According to LAK on r2SCAN geometries, a Zn atom (bonded to 4 O; 3.72 Å from the defect) at interstitial H (charge -1; as a hydroxyl; nearest metals Zn at 2.4 Å, Zn at 2.5 Å, Zn at 2.6 Å, Ga at 2.6 Å and Zn at 3.0 Å) in amorphous In-Ga-Zn oxide (In:Ga:Zn = 1:3:6) (remark: such values missed their lab check; a learned potential made the glass; metals trap two of the electrons, and in HSE06 such forms are almost never as stable as charge +1; includes a lasting rearrangement of the glass) has a zinc-67 quadrupolar coupling C_Q of 23.6 MHz.
At the ωB97X-D3(BJ) level, gaseous AlMe(OH)2⁺ (doublet, cation of: dihydroxo(methyl)aluminium) shows a r(Al-C) of 2.247 angstrom, a central atom–ligand distance d(Al–O) of 1.635 angstrom, a bond angle ∠(C–Al–O) of 102 deg and an O–Al–O valence angle of 157 deg.
At the r2SCAN molecular dynamics level, one impact of a neutral 5 eV Ar atom on C(0001) (graphite) (incident at 60° from the normal, on a line that passes 1.79 Å from C at the top and 1.37 Å from C at the top, slab at 0 K, depths below the host's highest atom, negative above it) (remark: the total energy wasn't well conserved; one trajectory, not a mean) shows a change in potential energy ΔU at t = 1.3 fs of -0.03 eV, a change in potential energy ΔU at t = 15.6 fs of 0.02 eV, a change in potential energy ΔU at t = 28.6 fs of 0.17 eV, a change in potential energy ΔU at t = 41.6 fs of 0.48 eV, a change in potential energy ΔU at t = 57.2 fs of 0.96 eV and a change in potential energy ΔU at t = 59.8 fs of 1.00 eV.
At the r²SCAN level, Cu on Ga's site at the As core of the 30° Shockley partial in GaAs (F-43m) (Burgers vector 1/6⟨112⟩, line along ⟨110⟩, glide plane (111), core structure: glide set, with its core atoms paired along the line, one defect per 16.0 Å of line) shows a d_NN(Cu), bulk, q = -2 of 2.35 angstrom and a q_Löwdin(Cu), bulk, defect charge -2 of 0.74 e.
At the DD-RSH-CAM level, Pd on Zr's site in ZrO2 (P42/nmc) (remark: less sure for a partly filled d or f shell; a charge may not be stable) shows a (0/-1) level relative to the valence band maximum of 2.86 eV, a (0/-1) level's depth below the conduction band minimum of 3.81 eV, a (-1/-2) level relative to the valence band maximum of 2.94 eV and a (-1/-2) level's depth below the conduction band minimum of 3.73 eV.
At the PBEsol ΔSCF on r2SCAN+rVV10 geometries level, a C atom (in a molecule with no bond to the surface; bonded to 3 F and C) of intact adsorbed CF3COOH on amorphous SiO2 with 4.1 OH per nm² (coverage 0.69 per nm²) (remark: not checked against measurements; one small patch, and a learned potential made the glass; the surface is metastable, as it has a lower form) shows a ΔBE(C 1s) vs. C bonded to 3 F and C in CF3COOH(g) of -0.93 eV.
According to ωB97M-V//ωB97X-D3(BJ), the gas-phase dissociation MoOCl(OMe)⁺ → MoOCl + OCH3⁺ (rearranged) (remark: not checked against measurements) has a fragmentation energy at 0 K of 2.93 eV.
According to DD-RSH-CAM, O(i) in zinc-blende ZnSe (F-43m) has a d_NN(O–Se) at q = 0 of 1.73 angstrom and a d_NN(O–Zn) at q = -2 of 1.99 angstrom.
At the HSE06 level, Ru(Ga) in cubic GaSb (remark: an unsure finite-size correction; unreliable, as a larger cell changes the relaxation energy greatly) shows an E_rel (e⁻ capture at q = +1) of 0.16 eV and a mean phonon energy of the q → q − 1 electron-capture transition with q = +1 of 16 meV.
According to r2SCAN+rVV10, wurtzite AlN co-doped with Mg (8.33% of cation sites) and Ti (8.33% of cation sites) ((0001) film at +1% biaxial strain, one quasi-random Al40Mg4Ti4N48 cell) (remark: not checked against measurements) has a static dielectric constant perpendicular to c at fixed strain of 8.72 and an ε_33^S (static) of 11.29.
At the r²SCAN level, the (112) twin boundary in monoclinic HfO2 (remark: not checked against measurements; a lower structure may exist) shows a work of separation into two free surfaces of 2.23 J/m2.
According to rev-vdW-DF2//r2SCAN+rVV10, the etch step NF3(g) → F (on 1 In) + NF2 (on 1 P) (NF3 breaking its N-F bond) on clean (110) surface of InP (1.47 nm² cell) (remark: not checked against measurements) has an adsorption energy before reaction (negative if bound) of -0.17 eV and a reaction energy relative to the separated reactants of -2.05 eV.